Computed values

With r2SCAN meta-GGA, we obtain for TiIr7 [Fm-3m, No. 225] (-1% isotropic strain within the (001) plane) a mass per unit volume of 20.58 g/cm³, an average nearest-neighbor distance of 2.693 Å, a shortest Ir nearest-neighbour distance of 2.693 Å, a distance from iridium to the furthest atom in its first coordination sphere of 2.717 Å and a strain perpendicular to the (001) plane of 0.808 %. With HISS, we obtain for ordered PbSi0.25Ge0.75 [R3m, No. 160] a D(E) averaged from about 0.2 eV below to about 0.2 eV above E_F of 0.309 states/eV per atom. With HSE06 hybrid DFT, we obtain for Fe4ZrSi3 [P4/mmm] (remark: doubtful) a calculated lowest direct band-gap energy E_dir of 0.620 eV. With DFT-LDA, we obtain for NaAlHfPbO6 [R3, No. 146] a formation energy referenced to the R3 phases of NaAlPb2O6 and NaAlHf2O6 of 8.697 meV atom⁻¹. With DFT (PBEsol), we obtain for LiMgAgTe2 [I-4m2, No. 119] (remark: doubtful) an average high-frequency dielectric constant of 8.652 and a zero-frequency electronic refractive index (directional average) of 2.941. Calculations on Rh3Ag2Sb [P-3m1, No. 164] with rMS-RPBEl yield a calculated E_g of 0.00 eV. Calculations on Zr6Si2Al [P-62m, No. 189] (with the lattice vectors of Zr6Ga2Al) with DFT (PBEsol) yield a D(E) averaged from about 0.2 eV below to about 0.2 eV above E_F of 1.111 states/eV per atom. Calculations on Hf2NbAu [P4/mmm, No. 123] with HSE06 hybrid DFT yield a V/N of 19.7 Å³/atom. With PBEsol+DMFT, we obtain for HfTaNb2N4 [P4mm] a maximum dynamically screened moment of a d shell in the paramagnetic state of 0.093 μB and a maximum short-time (τ = 0) d-shell moment of 1.594 μB. With DFT (PBEsol), we obtain for SrRuGe3 [I4mm, No. 107] a V/N of 19.8 Å³/atom. Calculations on VIr2Zn [P4/mmm] with r2SCAN meta-GGA yield a D(E) averaged from about 0.2 eV below to about 0.2 eV above E_F of 0.721 states/eV per atom and a mean Fermi speed of 5.060 10⁵ m/s. With BEEF-vdW, we obtain for FrPtO2 [Cmcm, No. 63] (remark: doubtful: it includes the strain energy of another functional's geometry) an E_f of -0.95 eV atom⁻¹. With revTPSS, we obtain for ordered Ge0.75Si0.25 [R3m, No. 160] (remark: doubtful: it includes the strain energy of another functional's geometry) an E_f of 0.02 eV atom⁻¹. With DD-RSH-CAM, we obtain for PdPtGe2S4Se2 [Cm, No. 8] a calculated E_g of 2.31 eV. Calculations on FeZn3Te4 [P-42m, No. 111] with DFT (PBEsol) yield a D(E) averaged from about 0.4 eV below to about 0.4 eV above E_F of 0.380 states/eV per atom, a G_H of 21.08 GPa, a VRH-averaged elastic modulus E of 55.48 GPa, a c11 of 68.58 GPa, a c12 of 41.79 GPa and a c13 of 41.31 GPa. Calculations on MgCd4S5 [I-4m2] with r2SCAN meta-GGA yield a V/N of 24.8 Å³/atom. With DFT (PBEsol), we obtain for Zn2Hg2SeTe3 [P3m1, No. 156] a G_H of 17.62 GPa, a VRH-averaged elastic modulus E of 47.01 GPa, a c11 of 70.34 GPa, a c12 of 37.25 GPa, a c13 of 30.41 GPa and a c33 of 89.46 GPa. Calculations on Pt2Zn2Sn [P-3m1, No. 164] with DFT (PBEsol) yield a V/N of 17.5 Å³/atom. With HSE03, we obtain for Pt5Ge [C2/m, No. 12] a D(E) averaged from about 0.2 eV below to about 0.2 eV above E_F of 0.662 states/eV per atom. Calculations on Cd3Hg2Zn3S8 [P3m1, No. 156] with r2SCAN meta-GGA yield a calculated E_g of 0.99 eV. Calculations on Sr6ZrO8 [Fm-3m, No. 225] (uniaxial [111] strain of +1.5%) with r2SCAN meta-GGA yield a V/N of 17.5 Å³/atom. Calculations on Li2HgSnSeTe3 [Cm] with HSE06 hybrid DFT yield a calculated E_g of 1.27 eV. With HSE06 hybrid DFT, we obtain for NaBrF2 [P6_3/mmc, No. 194] (at 8 gigapascals) a V/N of 15.3 Å³/atom. Calculations on Ga3Al2P2Bi3 [R3m, No. 160] with DFT (PBEsol) yield a softest optical mode frequency at q = 0 (negative if unstable) of 24.39 cm^-1. Calculations on RbNaAu2SeS [Amm2, No. 38] with DFT (PBEsol) yield a maximum zone-centre phonon frequency ω_max of the modelled cell of 341.5 cm^-1. With HISS, we obtain for Al2Se5 [I4/m] a calculated E_g of 2.66 eV. With DFT (PBEsol), we obtain for Pt2Ag [P-3m1] a basal-plane resistivity due to electron-phonon scattering at 300 K of 7.163 μΩ·cm, a c-axis electron-phonon resistivity at 300 K of 9.793 μΩ·cm, an electron-phonon coupling strength λ of 0.309 and an electron mean free path at 300 K of 9.636 nm. With r²SCAN+D3(BJ)-ATM, we obtain for LiCuHfBr6 [R3] (+0.75% shear strain between [1-100] and [0001]) a strain energy per atom of 0.025 meV atom⁻¹ and a shear stress of 0.038 GPa. With DFT (PBEsol), we obtain for Cd4HgS4Se [R3m, No. 160] a c44 of 14.43 GPa, a VRH Poisson's ratio of 0.371, an isotropic aggregate V_P of 3.810 km/s, a S-wave velocity of the polycrystalline material of 1.723 km/s and a θ_D^el of 196.6 K. With r2SCAN meta-GGA, we obtain for Fr2TlScCl6 [Fm-3m, No. 225] (remark: doubtful) a m_e* of 2.02 m_e. Calculations on Cu2TeI6 [R-3, No. 148] with DD-RSH-CAM yield a calculated E_g of 2.21 eV. With SCAN+rVV10, we obtain for In2Al5As4P3 [R3m, No. 160] (remark: doubtful: it includes the strain energy of another functional's geometry) an E_f of -0.51 eV atom⁻¹.